DFT results

## GdIr4B4 (space group P42/n)
DFT-r2SCAN results
electrons per atom (filled shells, B 2p): 2.5
band centre from the Fermi level (filled shells, B 2p): -5.42 eV